| compound | symmetry | theory | remark | effective mass of electrons [m_e] |
|---|---|---|---|---|
| Ge1 S1 Se1 | I212121 | DFT-LDA | doubtful: it relaxed to a cell whose proportions differ from the given one's by over 8% | 0.40 |
| YZnSbO | P4/nmm | AM05 | doubtful: the gap is so narrow that the bands may be inverted | 0.83 |
| Ca2 Li1 N1 S1 | P4/mmm | WC | - | 0.36 |
| Ge3 O4 Zn1 | Pmm2 | r²SCAN+rVV10 | - | 0.64 |
| Ca1 Cu2 Te2 | P-3m1 | GGA-PBEsol | - | 0.42 |
| Be2 Cd1 S1 Se3 Te2 Zn3 | P1 | GGA-PBEsol | - | 0.14 |
| CaMg3H4N4 | P2 | GGA-PBEsol | - | 0.30 |
| Ga3 Ge2 O14 Pb3 Sb1 | P321 | GGA-PBEsol | - | 0.51 |